DFT results

## ordered Hf₀.₂₅Ti₀.₇₅O₂ (Cm, No. 8), (001)-plane biaxial strain: -3.6%, cell clamped out of plane
GFN1-xTB (tight binding) results
strain energy: 30.21 meV atom⁻¹
mean in-plane stress σ_∥ (positive = tensile): -13.10 GPa

## Pr₈Mn₅C₁₂ (C2/m, No. 12)
GGA-PBE results
formation enthalpy: -0.05 eV/atom

## WMo₆C₇ (P-6m2, No. 187), (11-20)-plane biaxial strain: +1.6%, cell clamped out of plane
r2SCAN meta-GGA results
mean nearest-neighbour distance: 2.217 Å
shortest C nearest-neighbour distance: 2.216 Å
largest C–ligand distance in the first coordination shell: 2.233 Å

## CdPbS₂ (P4/mmm, No. 123), at a pressure of 6 GPa
r2SCAN meta-GGA results
electronic DOS in a window of about ±0.2 eV centered on the Fermi energy: 0.105 states/eV per atom

## hafnium orthosilicate (Cmmm, No. 65)
GW (G0W0 from PBE) results
calculated lowest direct bandgap: 3.850 eV

## HfPbSe₂Te₂, 2D form
rSCAN results
remark: doubtful
electron work function: 5.09 eV

## MgZn₂O₃ (C2/m, No. 12), ordering with C2/m symmetry, 44% of pairs unlike
MACE-MPA-0 (machine-learned potential) results
cell volume per atom: 10.0 A^3/atom

## ZrSi₂O₆ (C222, No. 21), at a pressure of 4.5 GPa
DFT-LDA results
average electron effective mass: 0.55 mₑ